Computed values

Hf2SnVO8 [Cmm2]; PBEsol; atomic volume: 12 Å^3/atom
HgZn2Te3 [P3m1], +2.4% shear, axes [1-100] and [11-20]; PBEsol; lowest ω_opt(Γ) (< 0 if imaginary): 22.97 cm^-1
HgGa2Se4 (mercury selenogallate) [P-42m]; HSE06; D_calc: 5.915 g/cc; mean NN distance: 2.469 Å; lattice parameter a: 5.517 Å; unit-cell parameter c: 6.049 Å; mean bond length between the Hg site and its 4 nearest neighbours: 2.654 Å [experiment: HgGa2Se4 (defect chalcopyrite, I-4): density 6.18 g/cm³]
Ti2RhSi2 [P4/mbm]; PET-OMat-S (machine-learned potential); single-crystal elastic constant C44: 113.4 GPa; Poisson's ratio (Voigt–Reuss–Hill average): 0.243; longitudinal acoustic velocity (polycrystalline average): 7.294 km s⁻¹; v_t (polycrystal): 4.248 km s⁻¹; θ_D from the mean sound velocity: 572.6 K
LaSb2O4I [P4/mmm]; r²SCAN-L; atomic volume: 18 Å^3/atom
CaAu4P2 [R-3m]; PBEsol; lowest ω_opt(Γ) (< 0 if imaginary): -62.78 cm^-1
LiMn2GaO4 [I-42m]; MACE-MPA-0 (machine-learned potential) (remark: not the ground state); atomic volume: 13 Å^3/atom
Au2CuAgIn8 [I4/mmm]; PBEsol+D3; density of states N(E) averaged over approximately E_F ± 0.4 eV: 0.339 states/eV per atom
NaAsTi2O6 [C2/m]; PBEsol+U; computed direct gap E_g,dir: 2.491 eV
PdCu4Sn [F-43m]; WC; density of states N(E) averaged over approximately E_F ± 0.2 eV: 0.483 states/eV per atom
Sr2ScNbO6 [Fm-3m]; HSE06; D_calc: 5.143 g/cc; mean NN distance: 2.156 Å; lattice parameter a: 8.084 Å; mean bond length between the Sr site and its 12 nearest neighbours: 2.859 Å
ordered Sc2S2Te0.5Se0.5 [Imm2]; r²SCAN+D3(BJ) (remark: doubtful); CBM effective mass: 3.11 m_0
PbTe (lead monotelluride) [P6_3/mmc]; revTPSS (remark: doubtful: the gap is so narrow that the bands may be crossed or inverted); computed direct gap E_g,dir: 0.179 eV [experiment: PbTe (rocksalt, Fm-3m): smallest direct gap 0.32 eV (300 K)]
Pt5SiP [P4/mmm]; PET-OMat-S (machine-learned potential); formation energy: -0.3 eV/atom
CdZn2SeTe2 [P2], -1.2% uniaxial strain along [010]; r2SCAN; elastic strain energy: 0.781 meV atom⁻¹; axial stress under uniaxial loading (tensile positive): -0.802 GPa
B4NAs3 [Pmm2]; r2SCAN; D_calc: 5.049 g/cc; mean NN distance: 1.831 Å; lattice parameter a: 3.217 Å; cell parameter along the b axis: 6.435 Å; unit-cell parameter c: 4.480 Å; first-shell ⟨d⟩ at the B site: 1.865 Å